Computed values

Crystal, Case, Theory, Remark, ¹⁴N isotropic hyperfine coupling constant [MHz], Nitrogen-14 anisotropic hyperfine parameter (A∥ − a)/2 [MHz], e²Qq/h (¹⁴N) [MHz], EFG asymmetry (Vxx − Vyy)/Vzz, Local spin population from Voronoi analysis [electrons], s-orbital spin population in the atom's PAW sphere [electrons]
AlN, "pair made of a Zr-for-Al substitution and a H interstitial defect, charge +1, spin 1/2, about Cs symmetry, nucleus: N with 3 Al at 1.90 to 1.92 Å and 1 Zr at 2.09 Å, 2.19 Å from the atom with the most spin", HSE06, this charge is never the stable one, 6.63, 2.99, -0.79, 0.08, 0.051, 0.003